Computed values

Crystal & Case & Theory & Remark & Result \\
\hline
CH$_2$NCH* dissociation to CH$_2$* and HCN* on the mixed Ni/Si termination of NiSi(010) (b < a < c setting) & - & harmonic transition-state theory on optB88-vdW//rev-vdW-DF2 & the same calculation in rev-vdW-DF2 missed its lab check on barriers & log10 of the rate constant of the forward reaction in s⁻¹ at 200 °C 1.8; log10 of the rate constant of the forward reaction in s⁻¹ at 300 °C 3.9; log10 of the rate constant of the forward reaction in s⁻¹ at 400 °C 5.4; log10(k$_{rev}$/s⁻¹) at 300 °C, per site at unit coverages 0.0 \\
dissociation of adsorbed SiHBr$_2$ into adsorbed SiBr$_2$ and H on Mo(111) & - & harmonic transition-state theory on optB88-vdW//rev-vdW-DF2 & the same calculation in rev-vdW-DF2 missed its lab check on barriers; the path may rise further; only an estimate, as no saddle converged; further bonds break past the saddle & log10 of the rate constant of the forward reaction in s⁻¹ at 200 °C 11.4; log10 of the rate constant of the forward reaction in s⁻¹ at 300 °C 11.7; log10 of the rate constant of the forward reaction in s⁻¹ at 400 °C 12.0; log10(k$_{rev}$/s⁻¹) at 300 °C, per site at unit coverages 7.8 \\
reaction Ru(EtCp)(dmpd)* → Ru(dmpd)* + (EtCp)* on Ru(0001) precovered with 0.6 dmpd per nm² & 1.59 nm² cell, dmpd: 2,4-dimethylpentadienyl & harmonic transition-state theory on r²SCAN+rVV10//rev-vdW-DF2 & the same calculation in rev-vdW-DF2 missed its lab check on clean surfaces' barriers; DFT didn't follow the whole path; the saddle is mainly another motion than the bond's breaking; may be too fast, as any rise to the separated fragments isn't counted & log10 of the rate constant of the forward reaction in s⁻¹ at 200 °C -0.5; log10 of the rate constant of the forward reaction in s⁻¹ at 300 °C 1.7; log10 of the rate constant of the forward reaction in s⁻¹ at 400 °C 3.3 \\
the reaction CH2* → CH* + H* on Ir(211) & - & harmonic transition-state theory on rev-vdW-DF2 & this method missed its lab check on barriers & log10 of the rate constant of the forward reaction in s⁻¹ at 200 °C 8.3; log10 of the rate constant of the forward reaction in s⁻¹ at 300 °C 9.0; log10 of the rate constant of the forward reaction in s⁻¹ at 400 °C 9.6; log10(k$_{rev}$/s⁻¹) at 300 °C, per site at unit coverages 5.1 \\
reaction Rh(Cp)* + O* → Rh(cyclo[CCHCHCHCH])* + OH* on Rh(111) & - & harmonic transition-state theory on rev-vdW-DF2 & this method missed its lab check on barriers & 200 °C forward rate constant per site at unit coverages, log10(k/s⁻¹) -2.7; 300 °C forward rate constant per site at unit coverages, log10(k/s⁻¹) -0.1; 400 °C forward rate constant per site at unit coverages, log10(k/s⁻¹) 1.8; log10(k$_{rev}$/s⁻¹) at 300 °C, per site at unit coverages 2.2 \\
the reaction H2O* + O* → 2 OH* on Al-terminated RuAl(100) & - & harmonic transition-state theory on r²SCAN+rVV10//rev-vdW-DF2 & the same calculation in rev-vdW-DF2 missed its lab check on barriers; no saddle, as the path falls straight to the products & 200 °C forward rate constant per site at unit coverages, log10(k/s⁻¹) 13.0; 300 °C forward rate constant per site at unit coverages, log10(k/s⁻¹) 13.1; 400 °C forward rate constant per site at unit coverages, log10(k/s⁻¹) 13.1; log10(k$_{rev}$/s⁻¹) at 300 °C, per site at unit coverages 4.7 \\
TiSi$_2$(131) surface step SiH$_2$N(CH$_3$)$_2$(ad) → SiHN(CH$_3$)$_2$(ad) + H(ad) (Strukturbericht C54, Si/Ti-terminated, cell edges a < b < c) & - & harmonic transition-state theory on RPBE//rev-vdW-DF2 & - & log10 of the rate constant of the forward reaction in s⁻¹ at 200 °C 5.6; log10 of the rate constant of the forward reaction in s⁻¹ at 300 °C 7.1; log10 of the rate constant of the forward reaction in s⁻¹ at 400 °C 8.1; log10(k$_{rev}$/s⁻¹) at 300 °C, per site at unit coverages 6.7 \\
surface step AlH$_3$(N(CH$_3$)$_3$)* → AlH$_2$(N(CH$_3$)$_3$)* + H* on the Al-terminated Al$_3$Ta(110) surface & - & harmonic transition-state theory on rev-vdW-DF2 & this method missed its lab check on barriers; the saddle is mainly another motion than the bond's breaking & log10 of the rate constant of the forward reaction in s⁻¹ at 200 °C 9.8; log10 of the rate constant of the forward reaction in s⁻¹ at 300 °C 10.5; log10 of the rate constant of the forward reaction in s⁻¹ at 400 °C 11.0; log10 of the fraction of gas-phase collisions with the surface that lead to reaction at 300 °C 0.0 \\